1. non-crystalline Ga-Zn oxide of metal composition Ga:Zn = 1:1, O atom (bonded to 2 Ga and 1 Zn; 3.55 Å from the defect) at interstitial H (charge -1; as H on metal; nearest metals Zn at 1.6 Å, Zn at 1.7 Å, Ga at 3.2 Å, Ga at 3.2 Å and Ga at 3.5 Å): DFT (r2SCAN) (remark: not checked against measurements; a learned potential made the glass; usually not the lowest form at this charge; includes a lasting rearrangement of the glass; without the cell's charged background, about 0.2 eV higher per unit of positive charge; with the core hole its sign may differ) initial-state O 1s binding energy relative to the average for oxygen in the defect-free film 0.16 eV, defect-induced initial-state shift in the O 1s binding energy of the same atom 0.07 eV
2. non-crystalline Ga-Zn oxide of metal composition Ga:Zn = 2:1, O atom (bonded to 2 Ga and 1 Zn; 2.79 Å from the defect) at interstitial H (charge -1; as a hydroxyl; nearest metals Ga at 2.5 Å, Ga at 2.5 Å, Ga at 2.6 Å, Ga at 3.0 Å and Ga at 3.1 Å): DFT (r2SCAN) (remark: not checked against measurements; a learned potential made the glass; metals trap two of the electrons; includes a lasting rearrangement of the glass; without the cell's charged background, about 0.2 eV higher per unit of positive charge; with the core hole its sign may differ) initial-state O 1s binding energy relative to the average for oxygen in the defect-free film -0.32 eV, defect-induced initial-state shift in the O 1s binding energy of the same atom -0.36 eV
3. amorphous InGaZnO4 (cooled at 3 K/ps), O atom (bonded to 2 Ga and 1 Zn; 3.25 Å from the defect) at an O vacancy with one H 3.7 Å away (charge -1; as H on metal; the missing O was bonded to 1 In, 1 Ga and 2 Zn; the metals nearest to the vacant site are Ga at 1.2 Å, Ga at 1.7 Å, Ga at 2.8 Å, Zn at 3.0 Å and In at 3.3 Å): DFT (r2SCAN) (remark: not checked against measurements; a learned potential made the glass; it may ionize in a larger cell; metals trap two of the electrons, and in HSE06 such forms are almost never as stable as charge +1; without the cell's charged background, about 0.2 eV higher per unit of positive charge; with the core hole its sign may differ) initial-state O 1s binding energy relative to the average for oxygen in the defect-free film -0.42 eV, defect-induced initial-state shift in the O 1s binding energy of the same atom -0.45 eV
4. a-In–Ga–Zn–O with cation ratio In:Ga:Zn = 1:3:2, O atom (bonded to 1 In, 2 Ga and 1 Zn; 2.37 Å from the defect) at an O vacancy holding two H (charge 0; as two H on metals; the missing O was bonded to 2 Ga and 2 Zn; nearest metals Zn at 1.9 Å, Ga at 2.0 Å, Ga at 2.1 Å, Zn at 2.4 Å and Zn at 3.4 Å): DFT (r2SCAN) (remark: not checked against measurements; a learned potential made the glass; with the core hole its sign may differ) initial-state O 1s binding energy relative to the average for oxygen in the defect-free film -0.43 eV, defect-induced initial-state shift in the O 1s binding energy of the same atom -0.02 eV